DFT results

crystal; system; functional; remark; core-level Si 2p3/2 binding energy (from the vacuum level of the adsorbate-free surface, calibrated to one measured line) [eV]; core-level Si 2p3/2 binding-energy shift (relative to the substrate's own line) [eV]
clean silicon (111) surface with its 2×2 adatom–rest-atom reconstruction; "surface Si atom (bonded to H and 3 Si; 1.2 Å below the adsorbate-free surface's top heavy atom) beside reacted HF (split into F (on Si) and H (on Si)), surface coverage 0.65 nm⁻²"; PBEsol ΔSCF on r²SCAN+rVV10 geometries; "the real surface's full reconstruction is left out; other products may be lower"; 104.24; 0.02
H:Si0.5Ge0.5(100)-(2×1) with both atoms of every dimer singly H-terminated; "surface Si atom (bonded to 2 Si and Ge, and to Zn of the adsorbate; level with the adsorbate-free surface's top heavy atom) beside the adsorbed product of the step Si-H* + ZnEt2 → Si-ZnEt* + C2H6, surface coverage 0.82 nm⁻²"; HSE06 ΔSCF on r²SCAN+rVV10 geometries; "its lab check passed, but had no case like this; one random arrangement of the alloy; the product may have lower forms"; 103.77; -0.23
pristine β-Si3N4(0001); "surface Si atom (bonded to 3 N, and to O of the adsorbate; 0.3 Å below the adsorbate-free surface's top heavy atom; Si-N 1.70 to 1.78 Å, Si-adsorbate O 1.71 Å) beside intact adsorbed hexafluoroacetylacetone (enol), surface coverage 0.67 nm⁻²"; HSE06 ΔSCF on r²SCAN+rVV10 geometries; "its lab check passed, but had no case like this; the surface is metastable, as it has a lower form; at best metastable, as a reacted form is lower"; 108.02; 1.21